Crystal & Symmetry & Theory & Remark & Result \\
\hline
monoclinic CsCr₂F₆ & C2 & DFT-r2SCAN & - & heat of formation -2.96 eV atom⁻¹ \\
monoclinic Li₂Pd₂O₅ & P2₁/m & DFT-r2SCAN & - & D_calc 5.24 g/cm3; E_coh 3.79 eV atom⁻¹ \\
CrRuO4 & I41md & r²SCAN+U & the magnetic order is undecided & magnetization 0.00 T \\
rhombohedral Dy₃ScS₆ & R-3 & DFT-r2SCAN & 4f moments left out & magnetic moment 0.00 μB per atom \\